Relaxed structures from a DFT study of the reaction O-H* + MoCl5 → O-MoCl4* + HCl (first ligand exchange) on hydroxylated monoclinic HfO2(-111), with 2.3 terminal OH and 2.3 bridging OH per nm²

They can include metastable forms and reference structures, such as a clean host or a free molecule. Learned potentials proposed many of the starting structures, and made any amorphous part.

A slab (Cl4H11Hf36MoO78, net moment 1 μB), relaxed in r2SCAN+rVV10 with the first 45 atoms held:
130
Lattice="11.8704 0 0 -4.9449 11.0328 0 0 0 27.5" pbc="T T F"
H 5.751 0.775 6.004
H 0.148 4.439 6
H 6.411 8.122 6.001
O 6.536 0.742 6.556
O 0.933 4.409 6.553
O 7.196 8.091 6.554
H 7.313 2.317 6.789
H 1.708 5.995 6.787
H -3.897 9.674 6.787
O 7.827 3.063 7.194
O 2.221 6.74 7.193
O -3.384 10.418 7.194
O 10.59 0.437 7.717
O 4.985 4.115 7.717
O -0.62 7.793 7.717
O 4.18 0.523 7.891
O -1.425 4.201 7.891
O 4.84 7.878 7.891
O 1.743 1.992 8.309
Hf 9.5 2.307 8.263
O 8.008 5.67 8.308
Hf 3.895 5.984 8.263
O 2.403 9.348 8.307
Hf -1.71 9.662 8.263
Hf 6.26 0.164 8.485
O 8.253 0.694 8.528
Hf 3.756 2.563 8.468
Hf 0.655 3.841 8.484
O 2.648 4.372 8.528
Hf -1.849 6.241 8.467
Hf 6.92 7.519 8.484
O -2.957 8.05 8.527
Hf 4.416 9.918 8.467
Hf 0.508 0.409 8.787
Hf 6.774 4.087 8.787
Hf 1.168 7.764 8.787
O 5.817 2.115 9.188
O 0.213 5.793 9.187
O 6.478 9.47 9.187
O -0.555 2.245 9.378
O 5.71 5.923 9.378
O 0.105 9.6 9.378
O 8.502 3.201 9.728
O 2.897 6.879 9.728
O -2.708 10.556 9.728
O 3.698 2.761 10.428
O -1.905 6.454 10.44
O 4.369 10.13 10.433
O 6.608 0.142 10.792
O 1.007 3.826 10.781
O 7.288 7.519 10.802
O 0.209 0.291 10.945
O 6.471 3.982 10.936
O 0.857 7.659 10.943
Hf 5.496 1.978 11.291
Hf -0.12 5.661 11.308
Hf 6.151 9.333 11.291
Hf -0.265 2.279 11.542
Hf 6 5.965 11.539
O 4.223 0.412 11.615
O -1.385 4.086 11.591
O 4.881 7.772 11.576
Hf 0.381 9.633 11.586
O 9.636 1.669 11.687
O 4.029 5.367 11.678
Hf 2.902 7.179 11.747
O -1.599 9.032 11.687
Hf 8.515 3.487 11.75
Hf -2.685 10.855 11.751
Hf 8.359 0.117 11.98
Hf 2.757 3.809 11.963
Hf -2.83 7.453 12.011
O 1.778 1.791 12.346
O 2.419 9.162 12.343
O 8.037 5.466 12.353
O 7.235 1.946 12.489
O 1.632 5.636 12.487
O -3.978 9.315 12.557
O 4.55 3.01 12.825
O -1.07 6.648 12.884
O 5.199 10.301 12.864
O -0.266 2.586 13.56
O 6.021 6.304 13.564
O 0.319 9.854 13.63
O 8.818 3.499 13.905
O 3.232 7.198 13.894
O 2.424 3.691 14.041
O -2.354 10.875 13.951
O -3.167 7.351 14.122
O 3.093 11.028 14.07
Hf 1.48 1.716 14.488
Hf 7.748 5.344 14.487
Hf 2.126 9.031 14.476
Hf -3.629 9.337 14.714
O 5.595 1.4 14.751
Hf 7.601 1.923 14.808
Hf 4.497 3.252 14.78
O -0.004 5.062 14.784
Hf 1.994 5.61 14.791
Hf 5.143 10.579 14.82
O 0.231 0.133 14.873
O 6.513 3.763 14.923
Hf -1.098 6.843 14.9
O 0.913 7.437 14.898
O 6.311 8.779 14.941
Hf -1.256 3.456 15.048
Hf 5.007 7.154 15.043
Hf -0.574 10.907 15.16
O 9.678 1.557 15.406
O 4.069 5.263 15.377
O 3.263 1.75 15.509
O 3.929 9.007 15.541
O -2.359 5.286 15.555
O -1.695 8.876 15.582
O 6.635 6.276 16.048
O 1.19 10.05 16.033
O 0.435 2.701 16.086
H 0.95 3.446 16.5
H 1.664 10.734 16.557
O 7.318 1.411 16.74
O 1.74 4.989 16.704
H 7.118 6.526 16.865
O -3.687 9.502 16.936
H 8.069 1.429 17.338
H 2.504 4.963 17.285
Cl -0.417 7.386 17.63
Cl -1.023 10.908 17.738
Mo -2.314 8.846 17.769
Cl 8.42 6.828 18.319
Cl -2.419 9.265 20.004
